First-principles data

Task: estimate the harmonic transition-state theory on optB88-vdW//rev-vdW-DF2 result for cyclo[CH2CH2CH2CH2CH2]* + * → cyclo[CH2CH2CH2CH2CH]* + H* over Rh(100) (remark: the same calculation in rev-vdW-DF2 missed its lab check on barriers).
Answer: log10 of the forward rate coefficient in s⁻¹ at 200 °C 7.9, log10 of the forward rate coefficient in s⁻¹ at 300 °C 8.8, log10 of the forward rate coefficient in s⁻¹ at 400 °C 9.4, log10(k_rev/s⁻¹) at 300 °C, per site at unit coverages 7.5 and log10 of the reactive uptake coefficient per gas-surface collision at T = 300 °C -0.8

Task: estimate the harmonic transition-state theory on rev-vdW-DF2 result for cyclo[CCCH2CH2CCCHCH]* + * → cyclo[CCCH2CHCCCHCH]* + H* over Ir(100) (remark: this method missed its lab check on barriers).
Answer: log10 of the forward rate coefficient in s⁻¹ at 200 °C 4.6, log10 of the forward rate coefficient in s⁻¹ at 300 °C 6.1, log10 of the forward rate coefficient in s⁻¹ at 400 °C 7.1 and log10(k_rev/s⁻¹) at 300 °C, per site at unit coverages 4.3

Task: estimate the harmonic transition-state theory on r2SCAN+rVV10//rev-vdW-DF2 result for the reaction Mo(PhEt)* → Mo* + PhEt* on Mo(110) (PhEt: ethylbenzene) (remark: the same calculation in rev-vdW-DF2 missed its lab check on barriers; an adsorbate's ring lies on the surface, and has nearly left its metal).
Answer: log10 of the forward rate coefficient in s⁻¹ at 200 °C 7.4, log10 of the forward rate coefficient in s⁻¹ at 300 °C 8.4 and log10 of the forward rate coefficient in s⁻¹ at 400 °C 9.1

Task: estimate the harmonic transition-state theory on r2SCAN+rVV10//rev-vdW-DF2 result for the reaction Ru(C2H5)Cp(CO)2* → Ru(CH3CH)Cp(CO)2* + H* on Ru(10-15) precovered with 8.9 O per nm² (1.69 nm² surface supercell) (remark: the same calculation in rev-vdW-DF2 missed its lab check on clean surfaces' barriers; the layer rearranges into a higher form than its reference, and a lower one may exist; the layer has a lower arrangement that the search missed; the search may have missed a lower arrangement of the layer; may be too fast, as any rise to the separated fragments isn't counted).
Answer: log10 of the forward rate coefficient in s⁻¹ at 200 °C 3.9, log10 of the forward rate coefficient in s⁻¹ at 300 °C 5.5 and log10 of the forward rate coefficient in s⁻¹ at 400 °C 6.6